Simulation summary

When pyrite-type PtP₂ (Pa3̄) (+3% biaxial strain in (001), no Poisson relaxation) is calculated with GGA-PBEsol, the energy relative to the unstrained cell is 40.08 meV/atom and the mean in-plane stress, positive in tension is 12.94 GPa. We ran SevenNet-l3i5 (machine-learned potential) on BaCaTi₂O₆ (Amm2) and found that its volume is 12.7 Å³/atom. When MgZnO₂ (R3m) is calculated with r²SCAN (remark: doubtful), the hole mass (harmonic mean over directions) is 0.815 m_e. We ran r²SCAN on GaAs (R-3m) and found that its lowest optical phonon at the zone centre (negative if imaginary) is 52.33 cm⁻¹. When a 2D slab of GeBi₂STe₃ (uniaxially strained in-plane by +3%, normal to a shortest lattice vector) is calculated with HSE (remark: doubtful: the run may have ended in a false, metastable or unconverged electronic or spin state), the electron affinity is 5.29 eV. When KCaCrF₆ (P321) is calculated with r²SCAN, the net moment is 0.33 μB/atom. We ran GGA-PBEsol on Tl₃AsSe₂S (Cm) (-0.8% axial strain in the [001] direction) and found that its mean electron mass is 0.52 m_e. When Cr₂CN (P4/mmm) is calculated with LDA (VWN), the density of states within about 0.4 eV of the Fermi level is 0.939 states/eV per atom and the largest spin moment on one atom is 1.713 μB. We ran GGA-PBEsol on Mg₃CdO₄ (Pm3̄m) (biaxial ε_∥ = -2%, (001) plane) (remark: doubtful) and found that its hole mass (harmonic mean over directions) is 0.674 m_e. When Ge is calculated with GGA-PBE, the Vickers hardness (empirical estimate) is 6.666 GPa, the longitudinal speed of sound in a polycrystal is 4.840 km/s, the transverse speed of sound in a polycrystal is 2.957 km/s and the elastic Debye temperature is 337.6 K. In experiments on it, the Knoop hardness is 800 kgf/mm², or 7.85 GPa (diamond, 298 K), the longitudinal speed of sound is 5.4 km/s (low frequency), the transverse speed of sound is 3.18 km/s (298 K, quasi-isotropic) and the Debye temperature is 374 K (diamond, 300 K). We ran PW91 on TaNb7N8 (Pmm2) (+3% uniaxial strain along [010]) and found that its density of states within about 0.4 eV of the Fermi level is 0.192 states/eV per atom. We ran PBE+D3(BJ) on alpha-SnO (P4/nmm) and found that its energy of formation is -1.37 eV/atom. In experiments on SnO (P4/nmm), the formation enthalpy is -285.8 kJ/mol, or -1.481 eV/atom (298 K).